Simulation summary

Task: estimate the HSE06+D3(BJ) result for InGaAs2 [No. 156].
Answer: calculated band gap 0.16 eV
As measured, Ga0.5In0.5As (alloy, F-43m) has a band gap of 0.72 eV (polycrystal, 300 K, direct, n = 5e16 to 2.5e18 cm-3, photoconductivity).

Task: estimate the HSE06 hybrid DFT result for a nanosheet of diphosphorus triselenide [No. 14] (2 layers thick).
Answer: calculated band gap 2.43 eV

Q: What does HSE06@PBE give for YInN2 (100) [No. 129] (6.9-Å-thick slab)?
A: The calculated band gap is 1.11 eV.

Q: What does DFT (PBE) give for phenacite-type trigermanium tetranitride (0001) (7.7-Å-thick slab)?
A: The calculated band gap is 0.88 eV.

Q: What does PBE+D2 give for zinc blende indium mononitride?
A: The calculated band gap is 0.00 eV.
Experimentally, it has a band gap of 0.61 eV (zincblende, direct).

Q: What does DFT-LDA give for Ti2WMoSe4Te3S [No. 6]?
A: The calculated band gap is 0.00 eV.

Q: What does DFT (PBE) give for SbVO4 [No. 119] (remark: not the ground state)?
A: The calculated band gap is 0.00 eV.

Q: What does DFT (PBE) give for SnGeO4 (110) [No. 109] (4.7-Å-thick slab)?
A: The calculated band gap is 2.03 eV.